First-principles data

We ran r2SCAN+U on HgCd2PuO6 [P1] and found that its saturation magnetic polarisation J_s is 0.16 T.